Calculated properties

* HfTiZn [P4/nmm, no. 129]: DFT-r2SCAN ω$_{p}$ 3.79 eV, RMS Fermi velocity 3.32 ×10⁵ m/s, bulk resistivity × electron mean free path 12.3 ×10⁻¹⁶ Ω m², minimum plasma frequency 2.85 eV, maximum Drude plasma frequency 4.18 eV, resistivity scaling figure of merit ρλ for the best axis 10.3 ×10⁻¹⁶ Ω m²